Computed values

cubic WMoIrAl (F-43m)
functional: r2SCAN
lowest optical phonon at the zone centre (negative if imaginary): 134.4 cm⁻¹

tetragonal Nb2Pd (I4/mcm), (001) biaxial strain, ε = -2.4%
functional: optPBE-vdW
volume: 17 Å³ per atom

orthorhombic BaSrCu2Sb2 (Imm2)
functional: rev-vdW-DF2
remark: doubtful: it includes the strain energy of another functional's geometry
energy of mixing from BaCuSb and SrCuSb in the P63/mmc structure: 10.03 meV/atom

Hf6TeSe3 (Amm2), +1% biaxial strain in the (001) plane
functional: MVS
density of states within about 0.2 eV of the Fermi level: 0.299 states/eV per atom

rhombohedral FeAsF6 (R-3)
functional: MACE-MPA-0 (machine-learned potential)
remark: not the ground state; doubtful: it relaxed to a cell whose proportions differ from the given one's by over 8%; without LO-TO splitting
top optical phonon: 314 cm⁻¹

orthorhombic InGaPSb (Pmm2)
functional: HISS
volume: 27 Å³ per atom

tetragonal InGaAsBi (P-4m2), fixed InGaAsSb cell
functional: HSE06
remark: without LO-TO splitting
top optical phonon: 242 cm⁻¹

rhombohedral CaSb2S4 (R-3m)
functional: PBEsol+D3
mean electron mass: 0.23 electron masses

rhombohedral AlBN2 (R3m), +0.75% [0001] uniaxial strain
functional: r2SCAN
volume: 8 Å³ per atom

cubic CaAg2In (Fm-3m), at 3 GPa
functional: r2SCAN
lattice constant a: 6.902 Å
density: 7.487 g/cm³
mean distance to the nearest neighbour: 2.989 Å
shortest distance from Ag to its first shell of neighbours: 2.989 Å
longest distance from Ag to its first shell of neighbours: 2.989 Å
change in volume: -4.259 %

orthorhombic CoCu7 (Fmmm)
functional: PBEsol
volume: 11 Å³ per atom

tetragonal Ti2VAu (P4/mmm)
functional: PBEsol
mean Fermi velocity: 3.204 10⁵ m/s
shear modulus (Hill average): 45.71 GPa
Young's modulus (Hill average): 125.1 GPa
elastic constant C11: 193.7 GPa
elastic constant C12: 148.5 GPa
elastic constant C13: 137.5 GPa

Ba2AgAuO4 (C2/m)
functional: r2SCAN+D4
volume: 18 Å³ per atom

rhombohedral CaAu4P2 (R-3m)
functional: AM05
energy of formation: -0.2 eV per atom

tetragonal Rb2NaLiSe2 (P-4m2)
functional: r2SCAN
energy of formation: -1.3 eV per atom

tetragonal WNi4 (I4/m), under uniaxial strain of +2% in the [100] direction, other dimensions fixed
functional: CHGNet 0.3.0 (machine-learned potential)
energy relative to the unstrained cell: 3.852 meV/atom
uniaxial stress, positive in tension: 5.471 GPa